With PBEsol ΔSCF on r2SCAN+rVV10 geometries, we obtain for a Cl atom (bonded to 3 W of the surface) of the adsorbed product of the step TiCl4 → TiCl3* + Cl* on p(2×1)-O/W(110) (0.5 ML, threefold hollow) (adsorbate coverage of 0.88 per nm²) (remark: its lab check passed, but had no case like this; the product may have lower forms) a Cl 2p3/2 BE (vs. E_F, one-point calibration to experiment) of 199.15 eV.

With r²SCAN, we obtain for Ge on Hf's site near the interface of monoclinic HfO2(001) on amorphous SiO2 (0.5 Å into the monoclinic HfO2 from interface 2, at a site bonded to 7 O, Fermi level at the VBM of monoclinic HfO2, against Ge and hcp Hf) (remark: one site in one model; includes a wider rearrangement of the stack; not checked against measurements) a defect formation energy in charge state +1 of 6.20 eV.

With LAK with a full core hole on r2SCAN geometries, we obtain for an O atom (neighbours Zn at 1.97 Å (which has 4 O), Zn at 2.01 Å (4 O), In at 2.10 Å (5 O), In at 2.34 Å (6 O)) in amorphous In-Zn oxide (In:Zn = 1:3) (defect-free, quenched sample 5, 1 eV broadening, energy scale calibrated to ZnO's measured peak) (remark: such values missed their lab check; a learned potential made the glass) an oxygen K-edge XAS onset (0.25 Mb cross-section threshold) of 531.69 eV, an intensity-weighted mean energy of the O K-edge absorption (528–548 eV) of 538.47 eV, a photon energy of the 1st of 2 absorption maxima at the oxygen K edge of 533.6 eV and an absorption peak position E_peak at the O K edge (peak 2 of 2) of 539.7 eV.

With HSE06 on r2SCAN geometries, we obtain for an O atom (bonded to 1 In, 1 Ga and 2 Zn at 1.89 to 2.20 Å) in amorphous 5:1:6 indium-gallium-zinc oxide (defect-free, melt-quenched sample 7) (remark: such values missed their lab check; a learned potential made the glass) an electric quadrupole coupling constant C_Q of the O-17 nucleus of -1.95 MHz.

With LC-ωPBE-D3(BJ)/SMD//B3LYP-D4 with no outer waters, we obtain for [Zr(OH)2(H2O)6]²⁺ + C3H4O4 = [Zr(C3H3O4)(OH)(H2O)4]²⁺ + 3 H2O (aqueous) (ligand, in any protonation state: malonate) (remark: not checked against measurements, and ωB97M-V/SMD's mean absolute error on binding constants is 9.3 log units) a base-10 logarithm of the equilibrium constant at 25 °C of 7.3.

Calculations on W on Hf's site in HfO2 (Pca21) (charge -1, spin 3/2, about C1 symmetry, nucleus: O with 2 Hf at 2.01 to 2.11 Å and 1 W at 2.07 Å, 2.07 Å from the atom with the most spin) with r2SCAN on HSE06 geometries (remark: the electron may be partly the host's own; in a test radical the isotropic part was over 25% off the all-electron value) yield a ¹⁷O isotropic hyperfine coupling constant of -5.47 MHz and a ¹⁷O dipolar hyperfine coupling T (A∥ = a_iso + 2T) of 2.06 MHz.

With r²SCAN, we obtain for a Zn atom (bonded to 4 O; 2.04 Å from the defect) at an O vacancy (charge 0; the missing O was bonded to 4 Zn; nearest metals Zn at 1.6 Å, Zn at 1.7 Å, Zn at 1.8 Å, Zn at 2.0 Å and Zn at 3.4 Å) in In-Zn-O in the amorphous phase (In:Zn at. ratio 1:5) (remark: such values missed their lab check; a learned potential made the glass) a ⁶⁷Zn quadrupole coupling C_Q (eQV_zz/h) of 19.3 MHz and an asymmetry parameter η of the electric field gradient tensor of 0.78.

With PBE0-D3(BJ)//ωB97X-D3(BJ), we obtain for the gas-phase dissociative electron attachment e⁻ + TeH(OtBu) → TeH + OtBu⁻ (remark: not checked against measurements) a thermochemical onset at 0 K of 0.32 eV.

Calculations on vacancy-mediated migration of platinum in Ti2AlN (P63/mmc) (substitutional on the Al site, paired with V_Al) with optB86b-vdW on r2SCAN geometries (remark: the same calculation in r2SCAN missed its lab check) yield a Q at fixed vacancy concentration of 0.78 eV.

Calculations on a Zn atom (bonded to 4 O; 2.31 Å from the defect) at an O vacancy holding two H (charge +2; as one H on metal and a hydroxyl; the missing O was bonded to 4 Zn; nearest metals Zn at 1.9 Å, Zn at 2.0 Å, Zn at 2.4 Å, Zn at 2.7 Å and Zn at 3.5 Å) in Ga-Zn-O in the amorphous phase (Ga:Zn at. ratio 1:5) with HSE06 on r2SCAN geometries (remark: such values missed their lab check; a learned potential made the glass) yield a ⁶⁷Zn quadrupole coupling C_Q (eQV_zz/h) of 15.4 MHz.

Calculations on Sn_6 cluster on 1L-MoSe2 (adsorbed without reacting with the surface) with r2SCAN+rVV10 (remark: this method missed its lab check) yield an energy difference between heaped or upright and flat-lying structures (former minus latter) of -1.30 eV.

Calculations on the B_C–Cl_C complex in 4H-SiC (4H polytype, charge -1, spin 1/2, on the hexagonal site of C and the quasi-cubic site of C, about C1 symmetry, nucleus: Si with 4 C at 1.88 to 1.90 Å and 1 Si at 2.65 Å, 2.65 Å from the atom with the most spin) with HSE06 yield a N↑ − N↓ in the atom's Voronoi cell of 0.058 electrons, a local s-channel spin population (PAW-sphere projection) of 0.003 electrons, a site-projected net spin of p character (PAW sphere) of 0.002 electrons and an atomic d spin population ρ_d (PAW sphere) of 0.014 electrons.

Calculations on O on Te's site in alpha-GeTe (R3m) with HSE06 yield a closest oxygen–germanium distance, charge state -3 of 1.87 Å and a distance of the O atom from the lattice site, charge -3 of 1.12 Å.

Calculations on the band of the Ru-O stretch of O bonded to Mo and Ru (mixed with the Mo-Cl stretch of Cl bonded to Mo; the higher in wavenumber of 2 such; one mode per cell) at the reacting site before the step MoO2Cl* → MoO2* + Cl* (earlier: MoO2Cl2 dissociates at its bond to Cl) on bare ruthenium (0001) substrate (1.0 nm² surface cell) with r2SCAN+rVV10 (remark: not checked against measurements) yield an IR intensity per cell from the dynamic dipole normal to the surface of 23 km/mol.

With PBEsol on HSE06 geometries, we obtain for the Zr_Al–Zr_Al complex in alpha-Al2O3 (R-3c) (charge +1, spin 1/2, about D3 symmetry, nucleus: Zr with 6 O at 2.02 to 2.16 Å, part of the defect and with the most spin, mean of 2 alike) a N↑ − N↓ in the atom's Voronoi cell of 0.337 electrons.

With r2SCAN+rVV10, we obtain for one Cd atom on free-standing pristine monolayer GaSe (remark: this method missed its lab check) an E_bind at the most favourable binding site, free-atom reference, positive when bound of 0.16 eV, a transition-state energy for penetration relative to the free atom of 2.06 eV, a lowest-energy-site energy with respect to bulk cadmium of 1.16 eV and a relative energy of the pass-through transition state (zero: Cd atom in its bulk) of 3.39 eV.

With harmonic transition-state theory on RPBE//rev-vdW-DF2, we obtain for the reaction Rh(acac)(CO)2* → Rh(CH3C(O)CHC(CH2)O)(CO)2* + H* on Rh(211) precovered with 5.6 CH3 per nm² (1.78 nm² cell, acac: acetylacetonate) (remark: may be too fast, as any rise to the separated fragments isn't counted; the reactant is unbound in this method, so this means little) a log10(k_f/s⁻¹) at 200 °C of 7.1, a log10(k_f/s⁻¹) at 300 °C of 8.0 and a log10(k_f/s⁻¹) at 400 °C of 8.6.

Calculations on Co(CO)3(NO)* dissociation into Co(CO)2(NO)* and CO* on the Co/Si-terminated CoSi2(110) surface with harmonic transition-state theory on rev-vdW-DF2 (remark: this method missed its lab check on barriers; the barrier may be far too high, as the path may not begin at the reactant's lowest pose; it probably has a faster way to split; the saddle is mainly another motion than the bond's breaking) yield a log10 k_b (s⁻¹ per site, unit coverages) at 300 °C of 2.0 and a log10 of the probability of reaction per surface impingement from the gas at 300 °C of 0.0.

With HSE06 on r2SCAN geometries, we obtain for an In atom (bonded to 4 O at 2.01 to 2.09 Å) in amorphous In-Ga-Zn oxide (In:Ga:Zn = 2:1:2) (defect-free, quenched sample 7) (remark: such values missed their lab check, which had only other elements; a learned potential made the glass; the sign means little, as η is near 1) a ¹¹⁵In quadrupolar coupling constant C_Q of 184 MHz.

Calculations on a knocked-on aluminum atom in AlN (P63mc) (wurtzite, PKA bonded to 4 N, 192-atom supercell at 0 K, recoil along [-0.52 1 -0.48 0.13], 41° from the nearest bond direction, impact parameter 0.4 Å to the Al atom 3.1 Å ahead, single trajectory at 61.6 eV recoil energy) with r2SCAN molecular dynamics yield a ΔE_pot at 405.54 fs (relative to the pristine crystal) of 21.77 eV and a ΔE_pot at 609.14 fs (relative to the pristine crystal) of 17.40 eV.

Calculations on a single Sb adatom at a densely packed step edge of Ir(100) with RPBE (remark: not checked against measurements) yield an E_ads(step foot) relative to the gas-phase atom (negative = exothermic) of -4.812 eV.

Calculations on a polar Pca2_1 Hf0.5Zr0.5O2(001) slab between the O faces of two RuO2(100) electrodes shorted together (8 cation planes thick, ordered alloy, rutile RuO2 strained to fit the film, abrupt single-domain model, polarization counted from cubic fluorite, with 1/2 H added for each outermost cation at its top interface, at the bottom electrode) with TASK on r2SCAN+rVV10 geometries (remark: the same calculation in r2SCAN+rVV10 missed its lab check; an electrode reconstructed; sensitive to spin; includes any change in the interface's bonding) yield a ΔΦ_B for electrons (P away from electrode − P toward electrode) of 1.75 eV.

With r2SCAN+rVV10//rev-vdW-DF2, we obtain for the elementary step CH3CH2OH* → CH3CHOH* + H* on O-covered Mo(110) with 10.7 preadsorbed O atoms per nm² (supercell area of 1.12 nm²) (remark: the same calculation in rev-vdW-DF2 missed its lab check on clean surfaces' barriers; the layer has a lower arrangement that the search missed) an activation energy from the adsorbed reactant of 1.27 eV and a transition-state energy relative to that on the clean surface, both referenced to the gas phase of 0.31 eV.

Calculations on an O atom (bonded to 1 In and 3 Zn; 2.72 Å from the defect) at an O vacancy holding one H (charge +1; as H on metal; the missing O was bonded to 1 In and 3 Zn; nearest metals Zn at 1.7 Å, In at 1.9 Å, Zn at 2.2 Å, Zn at 2.7 Å and In at 3.3 Å) in In-Zn-O in the amorphous phase (In:Zn at. ratio 1:2) with r²SCAN (remark: not checked against measurements; a learned potential made the glass; without the cell's charged background, about 0.2 eV higher per unit of positive charge; with the core hole its sign may differ) yield an initial-state contribution to the O 1s binding energy shift from the average over O atoms in the defect-free film of 0.28 eV and an O 1s binding energy shift in the initial-state approximation, relative to the same atom without the defect of 0.33 eV.

With PBEsol (partly with r2SCAN force constants) + T-matrix, we obtain for Ni on Ge's site in zinc-blende GeSi (F-43m) (ordered model, neutral) (remark: not checked against measurements; rough, as its electronic state depends on the k-points; the real, disordered material conducts heat much less well; the force constants are rough) a first (lowest) phonon-scattering resonance frequency, from phase shifts, whether sharp or broad of 1.3 THz.

With RPBE//r2SCAN+rVV10, we obtain for the reaction Ti(acnac)2* + Hacnac(g) → Ti(acnac)3* + H* (on O) (acnac = 4-iminopent-2-en-2-olate) at a top Ti atom (originally bonded to 5 O) on bare rutile TiO2(110) (1.15 nm² cell) (remark: not checked against measurements; a state may be metastable; crowded by its periodic images; sensitive to the slab's thickness) a ΔE_rxn for the ligand-uptake step of 1.34 eV.

Calculations on interstitial P in zinc-blende AlAs (F-43m) (charge -1, no free-carrier scattering, 1e20 defects/cm³) with r2SCAN + T-matrix and Boltzmann transport (remark: this method missed its lab check on dopants that give free carriers; the defect's scattering is probably a little low) yield a lattice thermal conductivity κ_L at 300 K with the defect modeled as a massless force-constant perturbation of 32.4 W/m-K.

Calculations on an O atom (neighbours Ga at 1.92 Å (which has 4 O), Ga at 1.97 Å (4 O), In at 2.18 Å (5 O); 2.51 Å from the defect) at an O vacancy (charge +2; the missing O was bonded to 1 In and 2 Ga; nearest metals Ga at 2.3 Å, In at 2.3 Å, Ga at 2.8 Å, Ga at 3.2 Å and Ga at 3.2 Å) in amorphous 1:3:2 indium-gallium-zinc oxide (spectrum broadened by 1 eV, photon energies calibrated using the experimental ZnO peak) with LAK with a full core hole on r2SCAN geometries (remark: not checked against measurements; a learned potential made the glass) yield a cross section at the 1st of 5 maxima in the O K-edge NEXAFS spectrum of 1.10 Mb, an O K-edge absorption cross section at the 2nd of 5 peaks of 0.71 Mb, an O K-edge XAS peak height (absolute cross section, 3rd of 5 peaks) of 0.66 Mb, an O K-edge absorption cross section at the 4th of 5 peaks of 0.63 Mb and an O K-edge absorption cross section at the 5th of 5 peaks of 0.56 Mb.

Calculations on Re_Cd in zinc blende CdTe (F-43m) (total magnetization (μB): 1 for q = +2, 0 for q = +1) with HSE06 yield a (+2/+1) CTL above the VBM of 0.29 eV and a (+2/+1) CTL below the CBM of 1.22 eV.

With r2SCAN+rVV10, we obtain for rock salt AlN with P on 2.08% of the anion sites (no external stress, supercell composition Al48PN47) (remark: the same calculation in HSE06 missed its lab check) a computed band-gap energy (counting any defect levels) of 4.51 eV.

Calculations on bulk GaN (P63mc) in which tin occupies 2.78% of the nitrogen positions (impurity density 1.2×10²¹ cm⁻³) (periodic charge-neutral doping, pristine r2SCAN lattice constants, SOC not included) with TASK on r2SCAN geometries (remark: not checked against measurements) yield a Sn character at the bottom of the conduction band of 0.8 % and a conduction band edge spin splitting (minority minus majority) of 0.015 eV.

Calculations on the band of the antisymmetric C-H stretch of CH3 bonded to Al (4 modes per cell) at the reacting site after the step O-H* + AlMe3 → O-AlMe2* + CH4 on amorphous InGaZnO4 surface model (OH coverage = 6.9 nm⁻²) (1.2 nm² surface cell) with PBEsol (remark: not checked against measurements; one small patch, and a learned potential made the glass; the product may have lower forms; rough, from few k-points) yield an IR band intensity per simulation cell (sum over both field directions parallel to the surface) of 73 km/mol.